formula; case; functional; remark; result
outward hopping of atomic H at the Rh(110) facet; 1.6 H atoms/nm², from the most stable subsurface site within 2.15 Å of the surface to the most stable surface site; BEEF-vdW on rescaled rev-vdW-DF2 geometries; -; overall activation barrier Ea (not ZPE-corrected) 0.04 eV
hydroxylated monoclinic HfO2(-111) with 2.3×10¹⁴ terminal and 2.3×10¹⁴ bridging OH/cm²; etch step *Hf + *OH + HF(g) + NH3(g) → *Hf-F + H2O(g) + NH3(g) (HF turning OH into H2O, with NH3 as the proton's relay), cell area 1.31 nm²; ωB97M-V//r2SCAN+rVV10; "not checked against measurements; no saddle was found; the barrier from the intact adsorbed state is unknown"; overall energy barrier, desorption included (largest energy rise from any state to any later state) 1.85 eV
hydroxylated monoclinic ZrO2(-111), with 2.3 terminal OH, 2.3 bridging OH and 2.3 H2O per nm²; etch step *Zr + *OH + HF(g) → *Zr-F + H2O(g) (HF turning OH into H2O), in-plane cell area of 1.33 nm²; r2SCAN+rVV10; "not checked against measurements; a better way to the gas may need less; no saddle was found; the barrier from the intact adsorbed state is unknown"; overall activation energy (maximum energy rise from any state to any later state, desorption included) 1.20 eV
fluorinated α-Al2O3(0001) with 15.3 F/nm²; "ligand transfer F* + AlCl(CH3)2 → Cl* + AlF(CH3)2, which hands Cl to a top Al atom (originally bonded to 3 O and 3 F; already with 1 Cl in place of as many F), cell area 1.37 nm²"; r2SCAN+rVV10; "this method missed its lab check on barriers; a lower path may exist; a surface atom is also pulled from its site; the product has a lower form"; overall energy barrier, desorption included (largest energy rise from any state to any later state) 2.58 eV